GW (G0W0 from r2SCAN) predicts that BiSbS3 [Pnma] (start: r²SCAN) has a calculated band gap of 1.64 eV. hybrid DFT (HSE06) gives BaPb(BO3)2 [R-3] a calculated band gap of 3.64 eV. an optimally tuned hybrid predicts that Li3ScO3 [R-3] has a calculated band gap of 7.77 eV. HSEsol predicts that InAsS4 [I-4] has a calculated band gap of 2.97 eV. DFT (r2SCAN) gives BaInSn [P63/mmc] a calculated band gap of 0.00 eV. DFT (r2SCAN) predicts that Ti2AgSi2 [C2/m] has a calculated band gap of 0.00 eV. hybrid DFT (HSE06) gives AgMg2InTe4 [I-42m] a calculated band gap of 2.06 eV. GW (G0W0 from r2SCAN) gives La3Sb5O12 [I-43m] (start: r²SCAN) a calculated band gap of 5.12 eV. r2SCAN+U predicts that Li2Zn2Mo3O12 [P-1] has a calculated band gap of 3.82 eV. hybrid DFT (HSE06) gives Ga7MoSi8O28 [P1] a calculated band gap of 2.88 eV. hybrid DFT (HSE06) predicts that Ca10AlTi8NbSi10O50 [P-1] has a calculated band gap of 4.59 eV. hybrid DFT (HSE06) gives ZrGa15Bi8P8 [C2] a calculated band gap of 0.29 eV. r2SCANh predicts that MnTaO4 [P-1] has a calculated band gap of 2.36 eV. DD-r2SCANH with spin-orbit coupling predicts that MgCd2Se3 [Imm2] has a calculated band gap of 2.60 eV. DFT (r2SCAN) gives W3B2 [Cmmm] a calculated band gap of 0.00 eV. hybrid DFT (HSE06) gives Sc2SnTe4 [Pnma] a calculated band gap of 1.08 eV.